DFT (r2SCAN) gives CsRbGeCl4 (I4mm, #107) (+2% uniaxial strain along [110], other dimensions held) (remark: without LO-TO splitting) a highest Γ-point phonon frequency of 210 cm-1. r²SCAN+D3(BJ) predicts that CaMgVI6 (P312) (remark: without LO-TO splitting) has a highest Γ-point phonon frequency of 229 cm-1. PET-OMat-S (machine-learned potential) predicts that NaAgHgSiTe4 (I-4, #82) (remark: without LO-TO splitting) has a highest Γ-point phonon frequency of 328 cm-1. MACE-MPA-0 (machine-learned potential) predicts that Cs2HgBr3Cl (Cm) (remark: without LO-TO splitting) has a highest Γ-point phonon frequency of 261 cm-1. DFT (r2SCAN) gives YZrTi2P2 (I4mm, #107) (remark: without LO-TO splitting) a highest Γ-point phonon frequency of 346 cm-1. DFT (r2SCAN) gives Al5P3As2 (Cm) (remark: without LO-TO splitting) a highest Γ-point phonon frequency of 436 cm-1. vdW-DF-cx gives MgAgZn2 (P4/mmm, #123) (remark: without LO-TO splitting) a highest Γ-point phonon frequency of 292 cm-1. GFN1-xTB (tight binding) gives Pb3CdTe4 (Pmmm, #47) (+1% biaxial strain in the (001) plane) (remark: without LO-TO splitting) a highest Γ-point phonon frequency of 156 cm-1.